CrPS2 [No. 12] by r²SCAN -> density 3.310 g/cm³, mean distance to the nearest neighbour 2.370 Å, lattice constant a 5.862 Å, lattice constant b 3.383 Å, lattice constant c 15.02 Å, β of the conventional cell 97.57 °
C11H13ClN2O [P-1], +1% uniaxial strain along [100] by r2SCAN+D3(BJ) (remark: doubtful) -> mean electron mass 5.12 electron masses
Au2InSn2 [P63/mmc] by PET-OMAD-S (machine-learned potential) -> volume 23.3 Å³ per atom
wurtzite BP, strained +4.5% in shear between [1-100] and [11-20] by HSE -> mean distance to the nearest neighbour 1.932 Å, shortest distance from P to its first shell of neighbours 1.932 Å, longest distance from P to its first shell of neighbours 1.973 Å
Ru9Ni [P-6m2] by PET-OMat-S (machine-learned potential) (remark: without LO-TO splitting) -> top optical phonon 259 cm⁻¹
BaMgO2 [No. 129] by r²SCAN -> lattice constant a 3.931 Å, lattice constant c 7.791 Å, density 5.341 g/cm³, mean distance to the nearest neighbour 2.187 Å
MgP2Pb [No. 122], uniaxial strain ∥ [001]: +2.4% by r²SCAN -> onset of strong absorption (10 per μm) 1.484 eV, reflectance at 589 nm 35.03 %, refractive index at 589 nm 3.146, extinction coefficient at 589 nm 1.477, refractive index at 193 nm 1.536, extinction coefficient at 193 nm 2.167
Ta5VRhNi [Pmm2] by HISS -> density of states within about 0.2 eV of the Fermi level 0.513 states/eV per atom
Sc3S [Cmcm] by GGA-PBEsol -> density of states within about 0.2 eV of the Fermi level 0.938 states/eV per atom
SiTi [No. 65] by LDA -> volume 13.8 Å³ per atom
TiN [P-6m2], on the lattice of MoN by MS2 -> density of states within about 0.2 eV of the Fermi level 0.409 states/eV per atom, mean Fermi velocity 3.029 10⁵ m/s, spin polarisation near the Fermi level 32.25 %, largest spin moment on one atom 0.509 μB
B2BaIr2 [No. 139] by HSEsol -> calculated band gap 0.00 eV